DFT results

* WRu5 [Amm2]: r2SCAN reflectivity (450 nm) 67 %, reflectivity (550 nm) 66 %, reflectivity (633 nm) 65 %, reflectivity (650 nm) 65 %
* Ca1 O13 Si3 Y4 [P63]: r2SCAN occupation n_4d per Y atom 1.1, mean energy of the filled yttrium 4d states measured from the valence band edge -2.88 eV, occupation n_3p per Si atom 0.9, mean energy of the filled silicon 3p states measured from the valence band edge -4.25 eV, occupation n_2p per O atom 5.1, mean energy of the filled oxygen 2p states measured from the valence band edge -2.52 eV
* H2 Li1 N1 O3 S1 [Pca21]: r2SCAN shortest N–H bond length 1.02 Å, shortest S–O bond length 1.45 Å, shortest Li–O bond length 1.88 Å
* C16H28CoN10O10 [P-1]: r2SCAN+rVV10 saturation magnetization 0.061 T